Computed values

We ran r²SCAN on HfZrO4 (P21/c) and found that its first-order pressure coefficient of the electronic gap is 15.6 meV/GPa, its theoretical change in band gap per unit volumetric strain is -3.37 eV, its theoretical logarithmic volume derivative of the minimum direct bandgap is -3.37 eV and its bulk modulus (K) is 216 GPa.
When Hf$_4$N$_2$SZn (P$\bar{6}$m2, no. 187) is calculated with r²SCAN, the shear modulus G is 106 GPa, the elastic modulus is 265 GPa, the ν is 0.24, the D$_{calc}$ is 11.7 g/cm3, the bulk modulus (K) is 172 GPa and the Ranganathan–Ostoja-Starzewski anisotropy index is 0.09.
When BaSr$_2$ (Immm, no. 71) is calculated with r²SCAN, the mean atomic volume is 60.3 Å³ per atom.
When C6H4Br2O (P21/c) is calculated with r²SCAN+SOC, the SOC-corrected r2SCAN band gap is 3.86 eV.
When Ir$_2$La$_4$Rh (C2/m, no. 12) is calculated with r²SCAN, the resistivity–mean free path product along the worst axis is 22.7 ×10⁻¹⁶ Ω m².
When α-AgSbS2 (C2/c) is calculated with r²SCAN shifted to the HSE06 gap, the theoretical offset of the absorption onset above the band gap is 0.19 eV, the absorption threshold for vertical transitions at α = 10 μm⁻¹ is 2.65 eV, the α$_{direct}$ at λ = 589 nm is 0.00 per μm and the ideal solar cell efficiency for a 0.5 μm thick absorber with direct absorption only is 14.9 %.
We ran r²SCAN on Pd$_2$RhY$_8$ (C2/m, no. 12) and found that its number of 4d electrons per yttrium atom in filled states is 2.0, its centroid of the occupied Y 4d PDOS (E$_F$ = 0) is -1.45 eV, its number of 4d electrons per rhodium atom in filled states is 8.4, its centroid of the occupied Rh 4d PDOS (E$_F$ = 0) is -2.59 eV, its number of 4d electrons per palladium atom in filled states is 9.2 and its centroid of the occupied Pd 4d PDOS (E$_F$ = 0) is -3.39 eV.
We ran r²SCAN+rVV10 on C$_6$H$_{22}$N$_4$OS$_3$Sn (P$\bar{1}$, no. 2) and found that its mean atomic volume is 9.5 Å³ per atom.